Computed values

With HSE, we obtain for ordered Rb2Te0.5S0.5Se2 in Cm (+2.4% (100) biaxial strain) an atomic volume of 37.0 Å3/atom.